When RaGdCuO2(BO3) in P4bm is calculated with r²SCAN+U, the mean atomic volume is 12.8 A^3/atom.
We ran DFT (r2SCAN) on Sn₅Y₈Ge in I4̄ and found that its mean atomic volume is 28.1 A^3/atom.
When GaInBr₃ in P2₁/c is calculated with r²SCAN+rVV10, the mean atomic volume is 32.3 A^3/atom.
We ran DFT (r2SCAN) on Pt₄Sr₂Si₂As in I4̄m2 and found that its mean atomic volume is 19.9 A^3/atom.